When thermal Ru ALD (Ru(dmpd)2 + N2H4) on Ru(0001) (doses: 10 Pa for 2 s then 100 Pa for 10 s, with 5 s purges, dmpd: 2,4-dimethylpentadienyl) is calculated with a mean-field microkinetic model on rev-vdW-DF2 (worse than guessing on published processes) (remark: this model missed its lab check; the model has no sink for the precursor's carbon, so any that stays limits growth; no growth of Ru, with solid C favoured; that may be false, as this functional puts deposition too far uphill), the net Ru growth per cycle (100 °C) is 0.00 atoms/nm² and the net Ru growth per cycle (200 °C) is 0.00 atoms/nm².